Q: What does PBEsol on HSE06 geometries give for Hg on Sn's site in rutile SnO2 (P42/mnm) (charge +1, spin 1/2, about C2h symmetry, nucleus: Sn with 6 O at 2.04 to 2.13 Å, 3.88 Å from the atom with the most spin, mean of 2 alike) (remark: the isotropic part lacks core polarization)?
A: The isotropic ¹¹⁹Sn hyperfine coupling a is 15.3 MHz and the axial ¹¹⁹Sn hyperfine coupling b (A∥ = a + 2b) is -0.81 MHz.